Calculated properties

the reaction Ir(cod)(Cp)* → Ir(cyclo[CCH2CH2CHCHCH2CH2CH])(Cp)* + H* on Ir(211), cod: 1,5-cyclooctadiene by harmonic transition-state theory on RPBE//rev-vdW-DF2 (remark: the barrier may be far too high, as the path may not begin at the reactant's lowest pose) → log10 of the reverse rate constant in s⁻¹ at 300 °C, per site at unit coverages -6.1, log₁₀ of the surface reaction probability per collision from the gas phase at 300 °C -4.1
clean (0001) surface of hexagonal La₂O₃, C atom (bonded to 3 H and N; one of 6 alike) of intact adsorbed HfCp(NMe2)3, surface concentration Γ = 0.83 nm⁻² by r2SCAN ΔSCF on r2SCAN+rVV10 geometries (remark: its lab check passed, but had no case like this; a little less sure, as it converged slowly) → C 1s binding energy (referenced to the vacuum level of the adsorbate-free surface, calibrated to one measured line) 290.15 eV
alpha-Al2O3 in R-3c, Rh on Al's site, charge -3, spin 1/2, about C1 symmetry, nucleus: Al with 6 O at 1.77 to 2.04 Å, 3.02 Å from the atom with the most spin by hybrid DFT (HSE06) (remark: this charge is never the stable one) → quadrupole coupling constant CQ(²⁷Al) -7.13 MHz, electric field gradient asymmetry parameter 0.45, Voronoi atomic spin population ρ 0.001 electrons, net s-electron spin within the atom's projector augmented-wave sphere 0.001 electrons
dimerized Si(100) (2×1) fully covered by NH₂/H pairs, one per dimer, with the NH₂ groups in line along one side of the row, surface Si atom (bonded to N and 2 Si, and to O of the adsorbate; 1.6 Å below the adsorbate-free surface's top heavy atom) beside reacted N2O (split into N2 (with no bond to the surface) and O (on Si)), surface concentration Γ = 0.85 nm⁻² by r2SCAN+rVV10 (remark: other products may be lower) → internuclear distance of the silicon-nitrogen bond 1.71 Å, Si-Si bond distance 2.35 Å, Si–O bond length to the adsorbate 1.66 Å
hexagonal Co in P6₃/mmc, phosphorus interstitial (Pᵢ), ferromagnetic, p(P2) = 1 bar, assuming no compound formation by RPBE (remark: not checked against measurements) → log10 of the phosphorus solubility (atoms per host atom) at 100 °C -20.3, log10 of the phosphorus solubility (atoms per host atom) at 400 °C -13.1, log10 of the phosphorus solubility (atoms per host atom) at 800 °C -9.7
tetragonal Al3 Ru2 in I4/mmm, interstitial boron diffusion, B surrounded by 2 Ru and 2 Al at the rate-determining saddle point for three-dimensional diffusion by DFT (r2SCAN) → energy ħω of the lower of the two B modes transverse to the diffusion path (frozen lattice) 82 meV, higher vibrational energy ħω of B perpendicular to the migration path (host atoms fixed) 112 meV
wurtzite GaN, complex of aluminum substituting for gallium and silicon substituting for gallium (Al_Ga–Si_Ga), charge +1, Cs symmetry, local vibrational mode: the 7th highest of 9 found about its light atoms, in a phonon gap by DFT (r2SCAN) (remark: its lab check passed, but had no case like this; further local modes may be missing) → ²⁸Si→³⁰Si isotope shift of the harmonic frequency for the defect's Si atom -3.8 1/cm
monoclinic HfO₂ in P2₁/c, arsenic substituting for oxygen (As_O), 4e Wyckoff site with mixed coordination by hafnium (3) and oxygen (1), ⟨d⟩ = 2.19 Å over all neighbours by r2SCAN with HSE06 band edges (remark: a further charge may be stable; this method missed its lab check) → q_max (stable charge states) 7 e
orthorhombic antipolar Hf₀.₅Zr₀.₅O₂ (space group No. 61, Pbca) containing terbium on 6.25% of its cation sites and charge-balancing oxygen vacancies on 1.56% of its O sites, cell and ions relaxed to zero stress, single Hf₁₅Zr₁₅Tb₂O₆₃ SQS cell by HSE06 on r2SCAN+rVV10 geometries (remark: not checked against measurements) → ΔE relative to the polar Pca2_1 phase -6.2 meV per formula unit
gaseous Co(tBu-dad), name: (1,4-di-tert-butyl-1,4-diazabutadiene)cobalt by G0W0@ωB97X-D3(BJ)//ωB97X-D3(BJ) (remark: not checked against measurements; a ground state's spin is unsure) → negative of the energy of occupied level 31 relative to vacuum, counted from the highest, degenerate levels grouped 16.6 eV, negative of the energy of occupied level 32 relative to vacuum, counted from the highest, degenerate levels grouped 18.1 eV, negative of the energy of occupied level 33 relative to vacuum, counted from the highest, degenerate levels grouped 18.8 eV, negative of the energy of occupied level 34 relative to vacuum, counted from the highest, degenerate levels grouped 21.2 eV, negative of the energy of occupied level 35 relative to vacuum, counted from the highest, degenerate levels grouped 22.2 eV, negative of the energy of occupied level 36 relative to vacuum, counted from the highest, degenerate levels grouped 24.1 eV
silicon-rich amorphous SiN:H network in which H makes up 13% of the atoms (Si₅₂N₅₆H₁₆ cell), one NH3 molecule by transition-state theory on r2SCAN+rVV10 (remark: not checked against measurements; the glass is a bond-switching model; for the intact gas, which may also react with the glass; uncertain by an order of magnitude or more; a real film may be far more permeable; in some cells the gas only turns or shifts at the saddle, or a lower path may be missing, or the gas reacts beyond the saddle, or one of the path's saddles is unconfirmed, so the barrier may be too low) → dilute-gas permeability at 200 °C (log10 of the value in mol/(m s Pa), median of 5 cells) -51.8, dilute-gas permeability at 400 °C (log10 of the value in mol/(m s Pa), median of 5 cells) -41.3
B1 N1, lattice N atom given an initial recoil energy, hexagonal BN structure, bonded to 3 B, 192-atom cell at 0 K, at r2SCAN+rVV10's lattice, kicked about 3° off [11-20], 33° from pointing at a bonded neighbour, on a line that passes 0.1 Å from the N atom 2.5 Å ahead, one trajectory after a recoil of 32.6 eV by r2SCAN molecular dynamics → residual B vacancy count 0.00, residual N vacancy count 1, residual misplaced atom count (interstitial, shifted or anti-site) 2, number of replacement atoms (excluding antisites) 0.00, distance between the initial and final positions of the primary knock-on atom (PKA) 2.6 Å
homogeneous gas-phase protolytic reaction between Ta(CH₃)₃Cl₂ and HCOOH producing Ta(HCOO)(CH₃)₂Cl₂ and CH₄ by transition-state theory with Eckart tunneling on PBE0-D3(BJ)//ωB97X-D3(BJ) (remark: the same calculation in ωB97M-V missed its lab check on rates) → log10 of the high-pressure-limit rate constant (cm³ molecule⁻¹ s⁻¹) at 100 °C -17.1, log10 of the high-pressure-limit rate constant (cm³ molecule⁻¹ s⁻¹) at 200 °C -16.8, log10 of the high-pressure-limit rate constant (cm³ molecule⁻¹ s⁻¹) at 300 °C -16.5, log10 of the high-pressure-limit rate constant (cm³ molecule⁻¹ s⁻¹) at 400 °C -16.3
AlAs in F-43m, B on Al's site at the As core of the perfect 60° dislocation, Burgers vector 1/2⟨110⟩, line along ⟨110⟩, glide plane (111), core structure: glide set, with a 5/7 ring and a single period, one defect per 16.1 Å of line by dielectric-dependent r2SCAN hybrid on r2SCAN geometries (remark: the same calculation in r2SCAN missed its lab check in Si) → dislocation binding energy of the defect with charge 0, positive if attractive 0.64 eV
cubic GaP, hafnium substituting for gallium (Hf_Ga), charge +1, atom: Ga with 4 P at 2.35 to 2.39 Å, 3.9 Å from the defect by HSE06 ΔSCF on r2SCAN geometries (remark: such values missed their lab check, which had only other elements; one k-point can split like atoms by about 0.3 eV) → change in gallium 2p binding energy from its perfect-crystal value 0.35 eV
cubic W in Im3̄m, random substitution of tungsten by sulfur, N_defects/N_sites = 3.0/100 by DFT (PBEsol) → minimum S–S nearest-neighbor distance 3.17 Å, minimum S–W nearest-neighbor distance 2.42 Å, minimum W–W nearest-neighbor distance 2.67 Å